First-principles data

crystal	space group	theory	result
Ba2CaPd2	Immm	r2SCAN	magnitude of e²qQ/h at the Ca site 5.04 MHz; highest zero-field quadrupole resonance frequency of the Ca nuclei 1.08 MHz; principal component of the electric field gradient at the palladium site -6.55 ×10²¹ V/m²; η of the EFG at Pd 0.78; magnitude of e²qQ/h at the Pd site 104 MHz; highest zero-field quadrupole resonance frequency of the Pd nuclei 28.6 MHz
Ba$_4$NiRh$_2$Zn	P$\bar{6}$m2	r²SCAN+rVV10	magnitude of e²qQ/h at the Zn site 24.4 MHz; highest zero-field quadrupole resonance frequency of the Zn nuclei 7.32 MHz
AuCrO$_2$	R$\bar{3}$m	r²SCAN+U	magnitude of e²qQ/h at the O site 3.40 MHz; highest zero-field quadrupole resonance frequency of the O nuclei 1.02 MHz
KCuHfTeSe2	P21/m	r²SCAN+rVV10	magnitude of e²qQ/h at the Cu site 9.49 MHz; highest zero-field quadrupole resonance frequency of the Cu nuclei 4.74 MHz; principal component of the electric field gradient at the hafnium site -8.10 ×10²¹ V/m²; η of the EFG at Hf 0.64; magnitude of e²qQ/h at the Hf site 660 MHz; highest zero-field quadrupole resonance frequency of the Hf nuclei 135 MHz
BaCaCuGe3	Fmmm	r2SCAN	magnitude of e²qQ/h at the Ca site 0.497 MHz; highest zero-field quadrupole resonance frequency of the Ca nuclei 0.104 MHz; principal component of the electric field gradient at the copper site 4.84 ×10²¹ V/m²; η of the EFG at Cu 0.01; magnitude of e²qQ/h at the Cu site 25.7 MHz; highest zero-field quadrupole resonance frequency of the Cu nuclei 12.9 MHz
Co2ZnC	R-3m	r2SCAN	magnitude of e²qQ/h at the Zn site 23.3 MHz; highest zero-field quadrupole resonance frequency of the Zn nuclei 7.00 MHz; principal component of the electric field gradient at the carbon site 0.59 ×10²¹ V/m²; η of the EFG at C 0.00
SrPdZnSn2	P4/nmm	r2SCAN	magnitude of e²qQ/h at the Pd site 52.6 MHz; highest zero-field quadrupole resonance frequency of the Pd nuclei 15.8 MHz; principal component of the electric field gradient at the zinc site -2.82 ×10²¹ V/m²; η of the EFG at Zn 0.00; magnitude of e²qQ/h at the Zn site 8.31 MHz; highest zero-field quadrupole resonance frequency of the Zn nuclei 2.49 MHz
HfZrSi	Ima2	r2SCAN	magnitude of e²qQ/h at the Zr site 13.5 MHz; highest zero-field quadrupole resonance frequency of the Zr nuclei 3.91 MHz; principal component of the electric field gradient at the silicon site 4.53 ×10²¹ V/m²; η of the EFG at Si 0.00
Zr2NbGa2	P4/mbm	r2SCAN	magnitude of e²qQ/h at the Nb site 56.9 MHz; highest zero-field quadrupole resonance frequency of the Nb nuclei 9.48 MHz; principal component of the electric field gradient at the gallium site -3.70 ×10²¹ V/m²; η of the EFG at Ga 0.44; magnitude of e²qQ/h at the Ga site 15.3 MHz; highest zero-field quadrupole resonance frequency of the Ga nuclei 7.89 MHz
Ba$_5$Sb$_3$Cl	P6$_3$/mcm	r²SCAN+rVV10	magnitude of e²qQ/h at the Cl site 1.55 MHz; highest zero-field quadrupole resonance frequency of the Cl nuclei 0.776 MHz
TiSb(PO$_4$)$_3$	R3c	r2SCAN	magnitude of e²qQ/h at the Sb site 10.3 MHz; highest zero-field quadrupole resonance frequency of the Sb nuclei 3.09 MHz; principal component of the electric field gradient at the phosphorus site -2.45 ×10²¹ V/m²; η of the EFG at P 0.55
LaCu$_2$Si	R$\bar{3}$m	r2SCAN	magnitude of e²qQ/h at the Cu site 24.1 MHz; highest zero-field quadrupole resonance frequency of the Cu nuclei 12.1 MHz; principal component of the electric field gradient at the silicon site 0.27 ×10²¹ V/m²; η of the EFG at Si 0.00
Ca$_3$AgAl$_3$Si$_2$	P$\bar{6}$2m	r2SCAN	magnitude of e²qQ/h at the Al site 4.32 MHz; highest zero-field quadrupole resonance frequency of the Al nuclei 1.29 MHz; principal component of the electric field gradient at the silicon site -4.55 ×10²¹ V/m²; η of the EFG at Si 0.00
TiNbMoGa	P4mm	r2SCAN	magnitude of e²qQ/h at the Nb site 10.9 MHz; highest zero-field quadrupole resonance frequency of the Nb nuclei 1.82 MHz; principal component of the electric field gradient at the molybdenum site 5.64 ×10²¹ V/m²; η of the EFG at Mo 0.00; magnitude of e²qQ/h at the Mo site 3.00 MHz; highest zero-field quadrupole resonance frequency of the Mo nuclei 0.899 MHz
Sc$_2$TaRu$_3$	Cmmm	r2SCAN	magnitude of e²qQ/h at the Ta site 516 MHz; highest zero-field quadrupole resonance frequency of the Ta nuclei 109 MHz
Ge3N4	I-43d	r2SCAN	magnitude of e²qQ/h at the N site 4.30 MHz; highest zero-field quadrupole resonance frequency of the N nuclei 3.22 MHz
La$_4$GaBiN	Cmcm	r²SCAN+rVV10	magnitude of e²qQ/h at the Bi site 147 MHz; highest zero-field quadrupole resonance frequency of the Bi nuclei 23.6 MHz; principal component of the electric field gradient at the nitrogen site 2.24 ×10²¹ V/m²; η of the EFG at N 0.10; magnitude of e²qQ/h at the N site 1.11 MHz; highest zero-field quadrupole resonance frequency of the N nuclei 0.858 MHz
Na$_2$LiVO$_4$	Pmn2$_1$	r2SCAN	magnitude of e²qQ/h at the Li site 0.064 MHz; highest zero-field quadrupole resonance frequency of the Li nuclei 0.033 MHz; principal component of the electric field gradient at the vanadium site 1.41 ×10²¹ V/m²; η of the EFG at V 0.32; magnitude of e²qQ/h at the V site 1.78 MHz; highest zero-field quadrupole resonance frequency of the V nuclei 0.377 MHz
YbMn$_2$As$_2$	P$\bar{3}$m1	r2SCAN	magnitude of e²qQ/h at the As site 2.50 MHz; highest zero-field quadrupole resonance frequency of the As nuclei 1.25 MHz
Pd$_7$Ge$_2$Bi	I4/mmm	r2SCAN	magnitude of e²qQ/h at the Bi site 40.4 MHz; highest zero-field quadrupole resonance frequency of the Bi nuclei 6.73 MHz
RbNiI$_3$	P6$_3$/mmc	r²SCAN+U+rVV10	magnitude of e²qQ/h at the Ni site 1.95 MHz; highest zero-field quadrupole resonance frequency of the Ni nuclei 0.988 MHz; principal component of the electric field gradient at the iodine site -26.3 ×10²¹ V/m²; η of the EFG at I 0.58; magnitude of e²qQ/h at the I site 437 MHz; highest zero-field quadrupole resonance frequency of the I nuclei 124 MHz
Na$_2$DyMoO$_4$(PO$_4$)	Ibca	r2SCAN	magnitude of e²qQ/h at the Mo site 2.64 MHz; highest zero-field quadrupole resonance frequency of the Mo nuclei 0.739 MHz; principal component of the electric field gradient at the phosphorus site 1.40 ×10²¹ V/m²; η of the EFG at P 0.14
C$_{26}$H$_{36}$N$_2$O$_{10}$Zn	C2	r²SCAN+rVV10	magnitude of e²qQ/h at the Zn site 18.3 MHz; highest zero-field quadrupole resonance frequency of the Zn nuclei 4.97 MHz
SrRh$_6$GeAs$_3$	P$\bar{6}$m2	r2SCAN	magnitude of e²qQ/h at the Ge site 4.97 MHz; highest zero-field quadrupole resonance frequency of the Ge nuclei 0.828 MHz; principal component of the electric field gradient at the arsenic site 4.88 ×10²¹ V/m²; η of the EFG at As 0.84; magnitude of e²qQ/h at the As site 36.7 MHz; highest zero-field quadrupole resonance frequency of the As nuclei 20.4 MHz